Computed values

At the optPBE-vdW level, a (010)-oriented Ti4W surface in P2_1/m (slab thickness = 9.1 Å) shows a density of states within about 0.2 eV of the Fermi level of 1.627 states/eV per atom.
At the r2SCAN meta-GGA level, a (11-20)-oriented PtPdNi2 surface in R3m (slab thickness = 4.0 Å) shows a density of states within about 0.2 eV of the Fermi level of 0.839 states/eV per atom, a spin polarisation near the Fermi level of -58.35 % and a largest spin moment on one atom of 1.069 μB.
At the r2SCAN meta-GGA level, a (100)-oriented Ca2Cu3O5 surface in Cmmm (slab thickness = 3.8 Å) shows a density of states within about 0.2 eV of the Fermi level of 0.391 states/eV per atom.
According to LDA+SOC, Pu2Ni2Sn in P4/mbm (remark: not the ground state) has a density of states within about 0.2 eV of the Fermi level of 2.708 states/eV per atom, a largest spin moment on one atom of 4.263 μB and a largest orbital moment on one atom, in size of 2.535 μB.
According to r2SCAN meta-GGA, a (11-20)-oriented V2AlN surface in R-3m (slab thickness = 8.6 Å) has a density of states within about 0.2 eV of the Fermi level of 0.751 states/eV per atom.
At the r2SCAN+rVV10 level, RbMnVCl6 in P312 shows a density of states within about 0.2 eV of the Fermi level of 0.634 states/eV per atom, a spin polarisation near the Fermi level of 100 % and a largest spin moment on one atom of 4.521 μB.
At the SG4 level, a (100)-oriented Sr2Pd2Ga surface in Fdd2 (slab thickness = 5.1 Å) shows a density of states within about 0.2 eV of the Fermi level of 0.598 states/eV per atom.
According to r2SCAN meta-GGA, a (010)-oriented BaMg5Ga2 surface in Immm (slab thickness = 12.2 Å) (remark: doubtful) has a density of states within about 0.2 eV of the Fermi level of 0.442 states/eV per atom.
According to GAM, the (10-11) surface of PdNi2Sn4 in R-3m (10.6 Å film) has a density of states within about 0.2 eV of the Fermi level of 0.468 states/eV per atom.
At the HSE06+D3(BJ) level, a two-dimensional structure of HfTaS2Se2 in C2/m (4L) shows a density of states within about 0.2 eV of the Fermi level of 0.332 states/eV per atom.
At the DFT (PBEsol) level, a (100)-oriented YOs2Si2 surface in I4/mmm (slab thickness = 8.2 Å) shows a density of states within about 0.2 eV of the Fermi level of 0.817 states/eV per atom.
According to r2SCAN meta-GGA, a (110)-oriented Y8RuCu2 surface in C2/m (slab thickness = 9.6 Å) has a density of states within about 0.2 eV of the Fermi level of 1.121 states/eV per atom.
According to r2SCAN+D3(BJ)+SOC, a (110)-oriented Au3Ag2 surface in P4/m (slab thickness = 18.0 Å) has a density of states within about 0.2 eV of the Fermi level of 0.251 states/eV per atom.
At the HSE06 hybrid DFT level, PdSbF6 in Fm-3m (remark: doubtful: the cells may be in different spin or electronic states, so their differences needn't come from the stated change) shows a density of states within about 0.2 eV of the Fermi level of 0.683 states/eV per atom.
At the DFT (PBEsol) level, Ti4AuZn in P4/mmm shows a density of states within about 0.2 eV of the Fermi level of 0.697 states/eV per atom, a shear modulus (Hill average) of 58.91 GPa, a Young's modulus (Hill average) of 154.4 GPa, an elastic constant C11 of 213.6 GPa, an elastic constant C12 of 70.91 GPa and an elastic constant C13 of 125.2 GPa.
According to TASK, a (010)-oriented orthorhombic Cr2B surface (slab thickness = 5.5 Å) has a density of states within about 0.2 eV of the Fermi level of 0.692 states/eV per atom.
At the r2SCAN meta-GGA level, AgAuPdSn in F-43m shows a density of states within about 0.2 eV of the Fermi level of 0.335 states/eV per atom and a mean Fermi velocity of 9.989 10⁵ m/s.
According to HISS, Ta4GaAlC2 in P-6m2 has a density of states within about 0.2 eV of the Fermi level of 0.272 states/eV per atom.
According to PBEsol+SOC, a (0001) film of Fe2Co3 (about 10 Å thick ({111} on the underlying cubic axes), with Ni for the outermost Fe) has a density of states within about 0.2 eV of the Fermi level of 1.187 states/eV per atom, a largest spin moment on one atom of 1.701 μB and a largest orbital moment on one atom, in size of 0.074 μB.
At the HSE06 hybrid DFT level, a (100) film of Mg4Pt2Ga3 (about 14 Å thick (on the ordered crystal's own axes), with Li for the outermost Mg) shows a density of states within about 0.2 eV of the Fermi level of 0.333 states/eV per atom.
According to r2SCAN+SOC, LaAuZn2Si in Imm2 has a density of states within about 0.2 eV of the Fermi level of 0.340 states/eV per atom.
According to AM05, a (0001)-oriented Ti3Nb2Al2 surface in R-3m (slab thickness = 20.0 Å) has a density of states within about 0.2 eV of the Fermi level of 1.180 states/eV per atom.
According to DFT (PBEsol), a (010)-oriented Ti2VN3 surface in P2_1/m (slab thickness = 5.9 Å) has a density of states within about 0.2 eV of the Fermi level of 0.611 states/eV per atom.
At the r2SCAN+D3(BJ)-ATM level, a (001)-oriented Ti3B3N surface in Cmcm (slab thickness = 7.5 Å) shows a density of states within about 0.2 eV of the Fermi level of 0.456 states/eV per atom.